Computed values

crystal; symmetry; system; method; remark; result
Ir2CuAl4; R-3m; -; DFT (r2SCAN); -; DOS near E_F (about ±0.2 eV) 0.232 states/eV per atom
InLaY2; I-4m2; neutral V_La, 36-site supercell, all Δμ = 0 relative to the elemental phases; PET-MAD-S 1.6 (machine-learned potential); -; ΔE_f 1.13 eV
AsBa3Sr; R-3m; K_Ba, 1 of 21 replaced; DFT (r2SCAN); -; "a 9.268 Å; c-axis length 11.30 Å; mean dopant–neighbour distance over the 2 closest atoms 3.388 Å; change in cell volume per atom -0.080 %"
AlIn5P5Sb; P3m1; Ge_P (site 2 of 5), 1 of 15 replaced; DFT-PBEsol; doubtful: the moment doesn't fit the electron count, so bands are partly filled on this k-mesh; theoretical energy gap between occupied and unoccupied states 0.000 eV
Mo5Nb; C2/m; -; DFT (r2SCAN); -; DOS near E_F (about ±0.4 eV) 0.545 states/eV per atom
Au4In3Pd2; -; (001) film, slab thickness of about 8 Å, indexed in the ordered cell, In atoms nearest the surface replaced with Ag; DFT-PBEsol; -; DOS near E_F (about ±0.2 eV) 0.382 states/eV per atom
Ti2GaN; P63/mmc; -; DFT (LDA); -; DOS near E_F (about ±0.4 eV) 0.436 states/eV per atom
Bi2F12Zn; P-1; sheet, N = 2 layers; r2SCAN+D3(BJ)+SOC; -; valence band maximum below the vacuum level 10.89 eV
CdCs2GeO3S; P1; -; PBEsol+D3(BJ); doubtful: it includes the strain energy of another functional's geometry; ΔH_mix relative to Cs2CdGeO4 (I-4) and Cs2CdGeS4 (I-4) 15.20 meV per atom
F2O4Pb2Se (001); C2/c; 8.3-Å-thick slab; DFT-PBEsol; -; valence band maximum below the vacuum level 6.24 eV
AgAlAu4Mg2 (11-20); R-3m; 11.4-Å-thick slab; DFT (r2SCAN); -; vacuum work function 4.39 eV
Ir2Mg2Sr; I4/mmm; -; PET-OMAD-S (machine-learned potential); -; volume per atom 20.9 Å3/atom